DFT results

* layered hexagonal GaN alloyed with Sr and Ti (8.33% and 8.33% of the cation sublattice, respectively), flat layers imposed, fully relaxed Ga$_{40}$Sr$_{4}$Ti$_{4}$N$_{48}$ supercell, one special quasi-random structure: r²SCAN+rVV10 effective coordination number of N 3.5, mean bond length of N 1.974 Å